DFT results

AgCd$_2$AlSe$_4$ (I$\bar{4}$2m, tetragonal) by N12 → enthalpy of formation -0.52 eV per atom
ScTaO4 (I41/a) by r²SCAN → hole conductivity effective mass (directional harmonic mean) 1.768 m_e
TiCoGe (P-62m), +2.4% biaxial strain in the (0001) plane by r²SCAN (remark: doubtful: the result may have an error that comes from the set-up or the analysis) → lowest Γ-point phonon frequency excluding acoustic modes (imaginary reported as negative) -154.5 cm-1
Na$_2$LaScTe$_4$ (P2/m, monoclinic) by DD-RSH-CAM → calculated energy gap 1.97 eV
SrGe$_2$BrCl$_5$ (Cm, monoclinic) by rVV10 → V/N 27.8 A^3/atom
AlNiCu$_4$ (P4/mmm, tetragonal) by SevenNet-l3i5 (machine-learned potential) → V/N 12.1 A^3/atom
Ni$_2$Al (I4/mmm, tetragonal) by r²SCAN → lowest Γ-point phonon frequency excluding acoustic modes (imaginary reported as negative) 204.3 cm-1
CaAg4P2 (Cmmm), -1.6% biaxial strain in the (001) plane by PET-MAD-S 1.6 (machine-learned potential) → strain energy per atom 3.616 meV per atom, mean biaxial stress (tension positive) -2.034 GPa